DFT results

compound & space group & system & theory & remark & result \\
\hline
Sc2GeSe & R-3m & neutral Se vacancy, 28-atom cell, from the pure elements & DFT-LDA & doubtful: it includes the strain energy of another functional's geometry & E_form 4.66 eV \\
ordered RhZn2Ge0.5Si0.5 & #187 & - & r2SCAN+SOC & - & electronic DOS in a window of about ±0.4 eV centered on the Fermi energy 0.189 states/eV per atom \\
rock-salt InAs & #225 & point defect Mn_In, 1/16 substitution & HSE06 hybrid DFT & doubtful & substitution energy E_sub -0.26 eV \\
KLiZnTe2 & I-4m2 & (100) surface, 17.3 Å film & HSE06 hybrid DFT & - & surface energy σ 0.35 J/m² \\
Cu2CrSe4 & - & Al substituting for Cu in a sheet, 1 in 8 & r2SCAN meta-GGA & - & valence band maximum below the vacuum level 5.42 eV \\
Ba1 Co1 O2 & #152 & neutral point defect H_i, cell size N_atoms = 36 & r2SCAN meta-GGA & - & largest atomic shift in the host crystal 0.471 Å \\
B4 Os1 Pu1(010) & #65 & 14.1 Å thick layer & HSE06 hybrid DFT & not the ground state & E_vac − E_F 3.14 eV \\
Ca3Mg2Al & P2/m & neutral Mg vacancy (next to 8 Ca and 6 Mg), 48-atom cell, from the pure elements & r2SCAN meta-GGA & - & E_form 0.84 eV \\
Ca4 P1 Sn1 & #123 & - & PET-OMat-S (machine-learned potential) & - & enthalpy of formation -0.74 eV atom⁻¹ \\
S2 Se2 Ta1 W1 & #156 & - & MS0 & - & electronic DOS in a window of about ±0.4 eV centered on the Fermi energy 0.352 states/eV per atom \\
Fe3Pd5 & Cmmm & neutral Fe vacancy (next to 4 Fe and 8 Pd), 32-atom cell, Pd-rich & r2SCAN+rVV10 & - & E_form 0.97 eV \\
KIO2F2 & Pca21 & (100) surface, 4.1 Å film & vdW-DF & doubtful: it includes the strain energy of another functional's geometry & surface energy σ 0.35 J/m² \\